Computed values

compound & space group & case & measured & method & remark & result \\
\hline
half-Heusler NiSiTi & - & - & - & PET-OMat-S (machine-learned potential) & - & bulk modulus K 139 GPa \\
tetragonal O$_2$PbSeZr & No. 123 & at 3 GPa & - & r2SCAN & - & reciprocal of the direction-averaged inverse hole effective mass 0.179 mₑ \\
monoclinic Ge$_3$N$_8$Si$_3$ & No. 5 & -1% biaxial strain in the (010) plane & - & HSE06@PBE & - & theoretical band-gap energy 4.3 eV \\
orthorhombic Ag$_3$Zn$_2$Zr$_3$ & No. 25 & - & - & PBEsol & - & E$_f$ 0.0 eV per atom \\
rhombohedral As$_2$CuInLi$_2$ & No. 160 & at 10 GPa & - & PBEsol & - & cell volume per atom 16 A^3/atom \\
ZrTa2 & I4/mmm & +3% uniaxial strain along [001] & - & PBEsol & - & average Poisson strain -1.077 % \\
rock-salt AgF & - & - & - & PW91 & doubtful & density of electronic states g(E) within roughly 0.2 eV on either side of the Fermi level 0.154 states/eV per atom \\
monoclinic As$_6$GdIrPt$_3$ & No. 15 & - & - & PBE+U & - & E$_f$ -0.6 eV per atom \\
proustite (Ag$_3$AsS$_3$) & - & -1.2% biaxial strain in the (0001) plane & unstrained Ag3AsS3 (R3c): band gap 2.0 eV (approximate) & TPSS & - & theoretical band-gap energy 1.1 eV \\
tetragonal Bi$_2$CdMn & No. 129 & - & - & PBEsol & not the ground state & E$_f$ 0.3 eV per atom \\
BiSbS3 & C2 & +2% biaxial strain in the (001) plane & - & HSE06@PBE & - & theoretical minimum direct band gap 1.912 eV \\
monoclinic C$_3$Ge$_5$Si$_2$ & No. 8 & - & - & LAK & - & density of electronic states g(E) within roughly 0.2 eV on either side of the Fermi level 0.215 states/eV per atom \\